Calculated properties

At the r2SCAN+SOC level, Ge replacing C (site 4 of 6) in Ta4NbV3C8 [Pmm2] (1 in 16) shows a density of states within about 0.4 eV of the Fermi level of 0.391 states/eV per atom. At the hybrid DFT (HSE06) level, Sn substituting for Nb in NbAu2 [P6/mmm] (1 in 9) shows a density of states within about 0.4 eV of the Fermi level of 0.369 states/eV per atom. At the MS0 level, Br substituting for Se (next to 2 Au and 1 Mn) in MnAuSe4 [P2/m] (25% Br) shows a density of states within about 0.4 eV of the Fermi level of 0.320 states/eV per atom, a spin polarisation near the Fermi level of 0.93 %, a net spin moment of the cell of 1.832 μB and a largest spin moment on one atom of 1.956 μB. According to r2SCAN+rVV10, Pt substituting for Ir in Nb3Ir [Pm-3n] (1 in 8) has a density of states within about 0.4 eV of the Fermi level of 0.726 states/eV per atom. According to r2SCAN+rVV10, a neutral V-on-Zr antisite in ZrVMn4 [F-43m] (24-atom cell) (remark: doubtful) has a density of states within about 0.4 eV of the Fermi level of 0.845 states/eV per atom, a spin polarisation near the Fermi level of 8.97 %, a net spin moment of the cell of 22.27 μB and a largest spin moment on one atom of 2.621 μB. At the HISS level, a neutral C-site vacancy in HfZr3CN3 [P4mm] (32-atom cell) shows a density of states within about 0.4 eV of the Fermi level of 0.249 states/eV per atom. At the r2SCAN+SOC level, Zn replacing Pd (next to 2 Mo and 10 Pd) in MoPd7 [Fmmm] (1 in 28) shows a density of states within about 0.4 eV of the Fermi level of 0.891 states/eV per atom. According to N12, Sb replacing Si in PtGaSi [F-43m] (1 in 8) has a density of states within about 0.4 eV of the Fermi level of 0.288 states/eV per atom. According to vdW-DF-C09, Zr replacing Ca in BaSrCa2Pt [P2/m] (1 in 12) has a density of states within about 0.4 eV of the Fermi level of 0.801 states/eV per atom. According to optB88-vdW, BaMgPb [P4/nmm] has a density of states within about 0.4 eV of the Fermi level of 0.254 states/eV per atom. At the optB88-vdW level, Ir substituting for Co (next to 2 B) in Co21Ga2B6 [Fm-3m] (1 in 21) shows a density of states within about 0.4 eV of the Fermi level of 1.232 states/eV per atom, a spin polarisation near the Fermi level of -25.57 % and a largest spin moment on one atom of 1.215 μB. According to hybrid DFT (HSE06), Hg replacing Al (4-fold site) in Ba3Sr2Al5Sn [P-6m2] (1 in 20) has a density of states within about 0.4 eV of the Fermi level of 0.331 states/eV per atom. At the BLYP level, neutral N at an interstitial site in Ir2NiCu2Al3 [Cmm2] (32-atom cell) shows a density of states within about 0.4 eV of the Fermi level of 0.488 states/eV per atom. At the LAK level, Ge substituting for Al (9-fold site) in Ti6Rh7Al16 [Fm-3m] (1 in 16) shows a density of states within about 0.4 eV of the Fermi level of 0.459 states/eV per atom. At the r2SCAN+rVV10 level, P replacing C in La6In2CO [Fm-3m] (1 in 4) shows a density of states within about 0.4 eV of the Fermi level of 0.514 states/eV per atom. According to DFT (PBEsol), N replacing C (site 5 of 6) in HfTa2Nb3C6 [P3m1] (1 in 24) has a density of states within about 0.4 eV of the Fermi level of 0.308 states/eV per atom. At the r2SCAN+rVV10 level, TiHf2NbTe8 [P1] shows a density of states within about 0.4 eV of the Fermi level of 0.445 states/eV per atom. At the hybrid DFT (HSE06) level, a neutral Si-site vacancy (site 1 of 3) in Ti13Si3 [Pmm2] (32-atom cell) shows a density of states within about 0.4 eV of the Fermi level of 0.606 states/eV per atom. According to r2SCAN+SOC, Te replacing Se (3-fold site) in Sb5Se8 [F-43m] (1 in 32) (remark: doubtful: the cells may differ in a second way, such as a distortion that only some of them made, so their differences needn't come from the stated change) has a density of states within about 0.4 eV of the Fermi level of 0.205 states/eV per atom. According to DFT (PBEsol), Mn replacing Mo in Ta3Mo2 [I4/mmm] (1 in 10) has a density of states within about 0.4 eV of the Fermi level of 0.823 states/eV per atom. According to EV93, HfTaNb2Ni4Si8 [I4mm] has a density of states within about 0.4 eV of the Fermi level of 0.538 states/eV per atom, a spin polarisation near the Fermi level of -7.92 % and a largest spin moment on one atom of 0.297 μB. At the MS-PBEl level, Se replacing S in NiAs-type TiS (6.25% Se) shows a density of states within about 0.4 eV of the Fermi level of 0.585 states/eV per atom. At the rVV10 level, V2TiMoS8 [Pmm2] shows a density of states within about 0.4 eV of the Fermi level of 0.513 states/eV per atom, a spin polarisation near the Fermi level of 21.66 % and a largest spin moment on one atom of 0.783 μB. According to vdW-DF2, V2Cr2Al5 [Immm] has a density of states within about 0.4 eV of the Fermi level of 0.958 states/eV per atom, a spin polarisation near the Fermi level of 3.24 % and a largest spin moment on one atom of 1.142 μB.